Calculated properties

monoclinic Ho₃LiGe₂O₈F₂ in C2/c / r²SCAN / rms displacement at 298 K (Li, a) 0.137 Å / rms displacement at 298 K (Li, b) 0.132 Å / rms displacement at 298 K (Li, c) 0.236 Å / rms displacement at 298 K (Ho, a) 0.064 Å / rms displacement at 298 K (Ho, b) 0.068 Å / rms displacement at 298 K (Ho, c) 0.062 Å
monoclinic In₃Cu₃O₈ in P2₁/c / r²SCAN / rms displacement at 298 K (O, a) 0.074 Å / rms displacement at 298 K (O, b) 0.079 Å / rms displacement at 298 K (O, c) 0.079 Å
rhombohedral Al₇Au₃Ca in R3̄c / r²SCAN / rms displacement at 298 K (Ca, c) 0.083 Å / rms displacement at 298 K (Ca, perpendicular to c) 0.088 Å / rms displacement at 298 K (Au, c) 0.071 Å / rms displacement at 298 K (Au, perpendicular to c) 0.077 Å / rms displacement at 298 K (Al, c) 0.085 Å / rms displacement at 298 K (Al, perpendicular to c) 0.092 Å
orthorhombic chromic arsenate in Imma / r2SCAN+U / rms displacement at 298 K (O, a) 0.092 Å / rms displacement at 298 K (O, b) 0.077 Å / rms displacement at 298 K (O, c) 0.080 Å
Ag2CO3 in P21/m / r²SCAN / rms displacement at 298 K (Ag, a) 0.180 Å / rms displacement at 298 K (Ag, b) 0.127 Å / rms displacement at 298 K (Ag, c) 0.137 Å / rms displacement at 298 K (C, a) 0.120 Å / rms displacement at 298 K (C, b) 0.100 Å / rms displacement at 298 K (C, c) 0.115 Å
tetragonal Al₂SbO₆ in P4₂/mnm / r²SCAN / rms displacement at 298 K (Al, c) 0.055 Å / rms displacement at 298 K (Al, perpendicular to c) 0.066 Å / rms displacement at 298 K (Sb, c) 0.047 Å / rms displacement at 298 K (Sb, perpendicular to c) 0.056 Å / rms displacement at 298 K (O, c) 0.061 Å / rms displacement at 298 K (O, perpendicular to c) 0.069 Å
monoclinic IrInSe₃ in C2/m / r²SCAN / rms displacement at 298 K (Se, a) 0.084 Å / rms displacement at 298 K (Se, b) 0.087 Å / rms displacement at 298 K (Se, c) 0.091 Å
rhombohedral SmNaSe₂ in R3̄m / r2SCAN+rVV10 / rms displacement at 298 K (Na, c) 0.129 Å / rms displacement at 298 K (Na, perpendicular to c) 0.142 Å / rms displacement at 298 K (Sm, c) 0.108 Å / rms displacement at 298 K (Sm, perpendicular to c) 0.085 Å / rms displacement at 298 K (Se, c) 0.099 Å / rms displacement at 298 K (Se, perpendicular to c) 0.093 Å
rhombohedral Zn₂Cd₂NaP₃ in R3̄m / r²SCAN / rms displacement at 298 K (Na, c) 0.131 Å / rms displacement at 298 K (Na, perpendicular to c) 0.145 Å / rms displacement at 298 K (Cd, c) 0.119 Å / rms displacement at 298 K (Cd, perpendicular to c) 0.130 Å / rms displacement at 298 K (Zn, c) 0.139 Å / rms displacement at 298 K (Zn, perpendicular to c) 0.099 Å
orthorhombic CaGe in Cmcm / r²SCAN / rms displacement at 298 K (Ca, a) 0.095 Å / rms displacement at 298 K (Ca, b) 0.095 Å / rms displacement at 298 K (Ca, c) 0.095 Å / rms displacement at 298 K (Ge, a) 0.096 Å / rms displacement at 298 K (Ge, b) 0.093 Å / rms displacement at 298 K (Ge, c) 0.086 Å
orthorhombic SnRh₂ in Pnma / r²SCAN / rms displacement at 298 K (Rh, a) 0.079 Å / rms displacement at 298 K (Rh, b) 0.075 Å / rms displacement at 298 K (Rh, c) 0.073 Å / rms displacement at 298 K (Sn, a) 0.078 Å / rms displacement at 298 K (Sn, b) 0.069 Å / rms displacement at 298 K (Sn, c) 0.071 Å
rhombohedral Ga₂MnMgO₆ in R3 / r2SCAN+U / rms displacement at 298 K (Mg, c) 0.071 Å / rms displacement at 298 K (Mg, perpendicular to c) 0.066 Å / rms displacement at 298 K (Mn, c) 0.053 Å / rms displacement at 298 K (Mn, perpendicular to c) 0.051 Å / rms displacement at 298 K (Ga, c) 0.063 Å / rms displacement at 298 K (Ga, perpendicular to c) 0.058 Å
monoclinic CoZnCuF₆ in C2/c / r2SCAN+U / rms displacement at 298 K (Cu, a) 0.081 Å / rms displacement at 298 K (Cu, b) 0.087 Å / rms displacement at 298 K (Cu, c) 0.082 Å / rms displacement at 298 K (Zn, a) 0.085 Å / rms displacement at 298 K (Zn, b) 0.086 Å / rms displacement at 298 K (Zn, c) 0.107 Å
orthorhombic V₂SiO₄ in Pnma / r2SCAN+U / rms displacement at 298 K (O, a) 0.075 Å / rms displacement at 298 K (O, b) 0.074 Å / rms displacement at 298 K (O, c) 0.069 Å
orthorhombic MgCaBaSbP in Cmc2₁ / r2SCAN+rVV10 / rms displacement at 298 K (Mg, a) 0.098 Å / rms displacement at 298 K (Mg, b) 0.099 Å / rms displacement at 298 K (Mg, c) 0.115 Å / rms displacement at 298 K (Sb, a) 0.092 Å / rms displacement at 298 K (Sb, b) 0.098 Å / rms displacement at 298 K (Sb, c) 0.098 Å
hexagonal Al₃Zr₅N in P6₃/mcm / r²SCAN / rms displacement at 298 K (Zr, c) 0.076 Å / rms displacement at 298 K (Zr, perpendicular to c) 0.086 Å / rms displacement at 298 K (Al, c) 0.143 Å / rms displacement at 298 K (Al, perpendicular to c) 0.079 Å / rms displacement at 298 K (N, c) 0.070 Å / rms displacement at 298 K (N, perpendicular to c) 0.076 Å